DFT results

| Formula | Case | Functional | Remark | In 3d chemical shift relative to the same atom in the absence of the defect [eV] |
|---|---|---|---|---|
| a-HfO2-coated a-InGa3Zn2O8 | In atom (bonded to 5 O at 2.04 to 2.19 Å; 3.1 Å from the defect's centre; 3.4 Å into the amorphous InGa3Zn2O8 from the interface) at C on O's site with added H (charge +4; spin moment 1 μB; 1.0 Å into the amorphous InGa3Zn2O8 from the interface) in a stack | r2SCAN ΔSCF on HSE06 geometries | atoms' shifts narrowly missed their lab check; one small model of the interface; the mean of any spin-split line; includes a wider rearrangement of the stack; atoms move off their sites; a lower structure may be missing | 0.68 |